platinum dibismuthide in P-3m1, trigonal by PET-MAD-S 1.6 (machine-learned potential) => ΔE relative to P31m 3.130 meV atom⁻¹